Calculated properties

formula, case, functional, remark, energy of Cl in the substitutional position above its ground-state configuration there [eV], excess energy of the Cl_Ir–V_Ir defect complex over the most favorable Cl state there [eV]
interface diffusion of Cl along the Ir(111)‖3C-SiC(111) coincidence interface (Si-terminated 3C-SiC), "matched at 4:3 surface cells, rotated by 30°, SiC strained by 1.9% and 1.9%", DFT (PBEsol), the same calculation in r2SCAN missed its lab check; an idealized interface, 0.25, 0.00